Calculated properties

| compound | symmetry | system | method | remark | result |
|---|---|---|---|---|---|
| α-Al₂O₃ | R-3c | defect pair of Mg on the Al site and Zr on the Al site, charge -1, spin 1/2, about C1 symmetry, nucleus: O with 3 Al at 1.82 to 1.94 Å and 1 Zr at 2.09 Å, 2.09 Å from the atom with the most spin | HSE06 hybrid DFT | - | ¹⁷O principal hyperfine coupling constant (smallest in magnitude) 6.39 MHz; ¹⁷O A-tensor eigenvalue of intermediate magnitude 6.75 MHz; ¹⁷O HFC principal value Aii (greatest in magnitude) -8.86 MHz; core spin-polarisation contribution to A_iso(¹⁷O) 2.59 MHz |
| pristine copper (111) substrate | - | N atom (bonded to 2 C and Zr; N-C 1.45 to 1.46 Å, N-Zr 2.08 Å) of intact adsorbed Zr(NEtMe)4, surface coverage 0.67 nm⁻² | RPBE ΔSCF on r2SCAN+rVV10 geometries | not checked against measurements; the hole is probably overscreened in this small cell; a charge-transfer final state, so the main line may lie higher | core-level N 1s binding-energy shift (relative to N bonded to 2 C and Zr in gaseous Zr(NEtMe)4, after adding the adsorbate-free surface's work function) -0.11 eV |
| zinc blende ZnS | F-43m | Sn on the Zn site, μi = μi(pure element) for every species | r2SCAN with HSE06 band edges | not checked against measurements | formation energy (EF = Eg/2) 2.64 eV; preferred defect charge q with the electron chemical potential at mid-gap 1 e |
| aqueous cleavage of the Si-O bond of Si(OSiH3)2(O⁻)-OSiH3 (a cluster model of SiO2 in an alkali) by acid hydrolysis with H3O⁺ | - | 3 added explicit waters, c(etchant) = 1 mol/L, along the associative path | LC-ωPBE-D3(BJ)/SMD//B3LYP-D4 | this method missed its lab check | largest free energy barrier at 25 °C measured from the reactants or any preceding minimum 66.7 kJ/mol; log₁₀(k_TST/s⁻¹) per bond (25 °C, [etchant] = 1 M) 1.1 |
| densified vitreous SiO₂ | - | reaction Si-O + H2 → Si-H + H-O of one molecule with one Si-O bond, attack on Si bonded to 4 O, cleaving one typical 1.62 Å bond to O that bridges 2 Si at 137° | r2SCAN on r2SCAN+rVV10 geometries | the same calculation in r2SCAN+rVV10 missed its lab check on reaction energies; the glass is a bond-switching model | ΔE_rxn (vs. free molecule + empty glass, negative = favourable) 2.17 eV |
| bare monoclinic ZrO₂(-111) substrate | - | ordered monolayer of the amine C6H7N (R-NH2 → RNH2*, R = phenyl), 2.25 × 10¹⁴ molecules/cm², 1 per cell | rev-vdW-DF2 | this kind of calculation missed its lab check; such tilts were far too large | tail-group tilt (from surface normal) 64 ° |
| P21/c HfO₂ with 6.25% of the cations replaced by Lu, charge-balanced by O vacancies at 1.56% site concentration | - | film constrained in plane to the (111) net of the polar phase, biaxially strained by -2%, own lowest-energy orientation, alloy modeled by one Hf₃₀Lu₂O₆₃ SQS | DFT (PBEsol) | not checked against measurements; the monoclinic phase is strongly distorted | mean static relative permittivity at constant strain 21.2; clamped out-of-plane static permittivity, long axis ≈55° and twofold axis ≈55° from the film normal, normal within its acute angle 21.2; direction-averaged optical permittivity 4.90; ε_min^S (static, smallest principal value) 15.8; intermediate principal static dielectric constant (strain-clamped) 20.8; highest principal component of the static clamped-strain permittivity 27.2 |
| 4H-SiC | P63mc | As on Si's site next to vanadium (V, which isn't a vacancy) on Si's site, 4H polytype, charge +1, spin 1/2, on the hexagonal site of Si and the quasi-cubic site of Si, about Cs symmetry, nucleus: Si with 4 C at 1.87 to 1.89 Å, 3.11 Å from the atom with the most spin, mean of 2 alike | PBEsol on HSE06 geometries | - | Voronoi spin population of the atom 0.006 electrons |
| InAlP₂:Cd (P-4m2, 12.5% of In sites, [Cd] = 1.4×10²¹ cm⁻³) | - | non-SOC calculation, ordered alloy host at its undoped r2SCAN lattice constants, periodic neutral impurity array | r2SCAN meta-GGA | not checked against measurements | hole Fermi energy Ev − EF of the undoped host at equal hole density in the rigid-band approximation 0.297 eV; rigid-band DOS at EF of the host at the same p-type carrier concentration 9.4e+21 per eV per cm³ |
| reaction Al(C2H5)2(EtCp)* → Al(C2H5)(EtCp)* + C2H5* on Al-terminated NiAl(100) | - | - | harmonic transition-state theory on rev-vdW-DF2 | this method missed its lab check on barriers | log10 of the reactive sticking probability at 300 °C 0.0 |
| substitutional Cl on the O site in amorphous Ga-Zn-O (Ga:Zn = 2:1) | - | at the oxygen site bound to gallium at 1.83 and 1.84 Å and to zinc at 2.02 Å before defect formation | r2SCAN meta-GGA | a learned potential made the glass; not checked against measurements; one site in one model; includes a lasting rearrangement of the glass | Fermi level, counted upwards from the conduction band minimum, at which the ion takes two electrons and parts into a neutral O vacancy and a distant ion (charge +1) 0.40 eV |
| ZrSiO4 | I41/amd | Al on Si's site next to N on O's site, charge +3, spin 1/2, about C1 symmetry, nucleus: O with 1 Si at 1.63 Å and 2 Zr at 2.12 to 2.34 Å, 2.86 Å from the atom with the most spin | r2SCAN on HSE06 geometries | in a test radical the isotropic part was over 25% off the all-electron value | isotropic hyperfine interaction with the oxygen-17 nucleus -4.79 MHz; anisotropic ¹⁷O hyperfine coupling constant b (A∥ = a + 2b) -2.03 MHz |
| diamond-cubic Ge | Fd-3m | defect pair of a substitutional Ga dopant and a substitutional N dopant, at the measured lattice, charge 0, atom: N with 3 Ge at 2.08 to 2.09 Å and 1 Ga at 2.18 Å, part of the defect | r2SCAN ΔSCF | such values missed their lab check; one k-point can split like atoms by about 0.3 eV; less sure, as charge may have moved towards the hole | N 1s core-level binding energy shift relative to substitutional N on the Ge site in charge state -1 1.27 eV; final-state component of the N 1s CLS (vs. N_Ge with q = -1) -0.26 eV |
| monoclinic HfO2 | P21/c | Lu on Hf's site next to Lu on Hf's site, net spin 1 μB at charge -1 and 0 μB at charge -2, in a metastable form at charge -2 | HISS | one charge is never the lowest (negative U); the pair isn't bound at some charges | generalised configuration coordinate offset ΔQ between the -1 and -2 charge states 3.62 amu^½ Å; maximum displacement of any atom between the q = -1 and q = -2 geometries 0.19 Å |
| 2H-WSe₂ | - | defect pair of N on the Se site and N on the Se site, 2H polytype, at the measured lattice, charge 0, Cs symmetry, atom: the other of the defect's two N, with 3 W as neighbours | r2SCAN meta-GGA | - | single-atom spring constant k_max along the stiffest direction with all other atoms clamped 17.9 eV/Å²; on-site force constant along the intermediate principal axis (all other atoms fixed) 16.7 eV/Å²; minimum principal value of the onsite force-constant tensor Φii (all other atoms clamped) 14.7 eV/Å² |
| CoCp(CO)2 adsorbed on bare MgO(100) | - | adsorbed without dissociation, 0.71/nm² | rev-vdW-DF2//r2SCAN+rVV10 | not checked against measurements | E_ads (negative for stable adsorption) -0.57 eV |
| ZB InP | - | defect pair of N on the P site and Si on the In site, charge +1, C3v symmetry, atom: the defect's Si, with 1 N and 3 P as neighbours | r2SCAN meta-GGA | - | single-atom spring constant k_max along the stiffest direction with all other atoms clamped 17.9 eV/Å²; on-site force constant along the intermediate principal axis (all other atoms fixed) 11.0 eV/Å²; minimum principal value of the onsite force-constant tensor Φii (all other atoms clamped) 11.0 eV/Å² |
| reaction Cu(CH3CH(CH2)CH3)* + H* → Cu* + CH3CH(CH3)CH3* on Al/Cu-terminated θ-CuAl2(101) | - | - | rev-vdW-DF2 | this method missed its lab check; a bond is so stretched that an adsorbate may be little more than its pieces; the barrier may be far too high, as the path may not begin at the reactant's lowest pose; the path may not begin at the reactant's pose | energy barrier measured from the isolated adsorbed reactants 0.97 eV |
| InAl3As4 | P-43m | Sr on Al's site, an ordered alloy | DD-RSH-CAM | - | closest strontium–arsenic distance, charge state 0 2.89 Å; Sr off-site displacement, q = 0 0.50 Å; closest strontium–arsenic distance, charge state -1 2.86 Å; Sr off-site displacement, q = -1 0.09 Å |
| 3C-SiC (F-43m) with Zn on 3.12% of the C sites (1.5×10²¹ cm⁻³) | - | periodic array of neutral dopants, at the undoped r2SCAN lattice, no spin-orbit coupling | HSE06 on r2SCAN geometries | not checked against measurements; the valence band edge is ill-defined | dopant-induced shift ΔE of the lowest-lying sublevel of the majority-spin valence-band edge -0.284 eV; spectral weight, lowest split VBM level (majority spin) 78 %; energy of the second-lowest majority-spin VBM-derived level relative to the undoped VBM 1.507 eV; spectral weight of the second-lowest VBM-derived level (majority spin) 18 % |
| dissociation of adsorbed HCl into adsorbed Cl and H on the Si-terminated NbSi₂(10-12) surface precovered with 13.7 O per nm² | - | in-plane cell area 1.53 nm² | optB88-vdW//rev-vdW-DF2 | the same calculation in rev-vdW-DF2 missed its lab check on clean surfaces' barriers; the surface itself rearranges; the layer rearranges into a lower form than its reference; the layer has a lower arrangement that the search missed; counts from the reactant's rearranged layer; the top may be too high, as its layer is in a higher form than the reactant's; may include a further rebuilding of the surface; a lower path, on which other bonds change too, may exist; no saddle, as the path falls straight to the products | energy of the highest point on the proposed reaction path with respect to the isolated adsorbed products 2.27 eV |
| bare CoSi2(111), ending in a Si-Co-Si trilayer | - | ordered monolayer of the amine C4H11N (R-NH2 → RNH2*, R = butyl), 4.1 × 10¹⁴ molecules/cm², 2 per cell | rev-vdW-DF2 | this kind of calculation missed its lab check; such changes were mostly too negative; not every molecule is bonded to the surface | work function difference (coated minus uncoated) -2.35 eV |
| an N dangling bond (backed by three Ga) with added F near the interface of SiO2 on the polar faces of GaN | - | 1.1 Å into the GaN from interface 2, the N face, (000-1), of GaN against SiO2 | HSE06 hybrid DFT | one site in one model | integrated spin density in charge state +1 1 Bohr magnetons; shortest interatomic distance from the F atom to a bonded neighbour, N, charge state +1 1.438 Å; intrinsic atomic orbital charge, F atom, q = +1 -0.20 e; maximum on-site spin moment from Hirshfeld partitioning, on O, charge state +1 0.74 Bohr magnetons |
| amorphous In-Zn oxide (In:Zn = 1:5) | - | O atom (bonded to 1 In and 3 Zn; 3.50 Å from the defect) at an O vacancy holding one H (charge +1; as H on metal; the missing O was bonded to 1 In and 3 Zn; nearest metals Zn at 2.1 Å, Zn at 2.2 Å, Zn at 2.4 Å, In at 2.4 Å and Zn at 3.1 Å) | HSE06 on r2SCAN geometries | such values missed their lab check; a learned potential made the glass | C_Q (e²qQ/h) of ¹⁷O 2.25 MHz |
| bare cubic TaN(100), distorted | - | surface Ta atom (bonded to 5 N, and to N of the adsorbate; 0.5 Å below the adsorbate-free surface's top heavy atom; one of 3 alike) beside intact adsorbed Hf(NMe2)4, coverage 0.65 per nm² | r2SCAN ΔSCF on r2SCAN+rVV10 geometries | its lab check passed, but had no case like this; the thin slab distorts; the surface is metastable, as it has a lower form; the slab is probably too thin, so it may be 0.4 eV off; its calibration, in a metal, may not carry over | Ta 4f7/2 binding energy (referenced to the Fermi level, calibrated to one measured line) 23.92 eV |
| the reaction Si2H6* → SiH3SiH2* + H* on Si-terminated PtSi(011) (axes b < a < c) precovered with 5.1 F per nm² | - | 1.58 nm² cell | harmonic transition-state theory on r2SCAN+rVV10//rev-vdW-DF2 | the same calculation in rev-vdW-DF2 missed its lab check on clean surfaces' barriers; it may split as it lands | log₁₀ of the forward rate constant kf (s⁻¹) at 200 °C 8.5; log₁₀ of the forward rate constant kf (s⁻¹) at 300 °C 9.2; log₁₀ of the forward rate constant kf (s⁻¹) at 400 °C 9.7 |
| polar orthorhombic ZrO₂ (space group Pca2_1) with 3.12% of the cations replaced by Ge and 3.12% by Ce | - | 0 GPa, Zr₃₀GeCeO₆₄ quasirandom supercell, single configuration | HSE06 hybrid DFT | not checked against measurements | BH 196 GPa; Hill shear modulus, GH 98 GPa |
| amorphous In-Ga-Zn oxide (In:Ga:Zn = 1:3:6) | - | Zn atom (neighbours O at 1.88, 1.93 and 2.00 Å; nearest metal Zn at 2.63 Å; 1.56 Å from the defect) at an O vacancy with one H 4.0 Å away (charge 0; as H on metal; the missing O was bonded to 1 Ga and 3 Zn; the metals nearest to the vacant site are Zn at 1.6 Å, Zn at 1.7 Å, Zn at 1.8 Å, Zn at 3.5 Å and Zn at 3.5 Å) | LAK on r2SCAN geometries | a learned potential made the glass; this form is never the stable one in HSE06 | integrated s spin density within the atom's PAW sphere 0.011 electrons; np↑ − np↓ within the atomic PAW sphere 0.035 electrons; d spin density integrated over the atom's PAW sphere 0.028 electrons |
| Ta | Im-3m | substitutional S on the Ta site at the 1/2⟨111⟩ 71° mixed dislocation, b = 1/2⟨111⟩, line direction ⟨111⟩, slip plane (110), defect spacing of 8.5 Å along the line | DFT (PBEsol) | - | distance between S and its closest neighboring atom at the core 2.44 Å; Löwdin Q(S), core site 0.09 e; lowest-energy site to core center distance 0.9 Å; ΔV/V (Voronoi) of its most favorable site in the clean core -4.4 % |
| hydrogen-passivated Si(100)-2×1 surface with one H bonded to each dimer Si atom | - | reaction Si-H* + LaCp3 → Si-La(C5H5)2* + CpH (ligand exchange on a hydrogen-ended surface), in-plane supercell area of 1.18 nm² | r2SCAN+rVV10 | its k-points omit Γ, so the gap may be too wide | position of the reacted slab's lowest empty electronic state relative to E_vac after release of any product gas -2.91 eV |
| the gas-phase protolysis NbF3I2 + HI → NbF2I3 + HF | - | - | transition-state theory with Eckart tunneling on PBE0-D3(BJ)//ωB97X-D3(BJ) | the same calculation in ωB97M-V missed its lab check on rates | log₁₀[k∞(100 °C)/(cm³ molec⁻¹ s⁻¹)] -18.2; log₁₀[k∞(200 °C)/(cm³ molec⁻¹ s⁻¹)] -17.3; log₁₀[k∞(300 °C)/(cm³ molec⁻¹ s⁻¹)] -16.7; log₁₀[k∞(400 °C)/(cm³ molec⁻¹ s⁻¹)] -16.2 |
| NbAl₃ | I4/mmm | interstitial B diffusion, highest saddle point for diffusion in the (001) plane, B coordinated by 4 Al and 2 Nb | r2SCAN meta-GGA | rough, from a coarse k-mesh | defect relaxation volume 12.2 Å3 |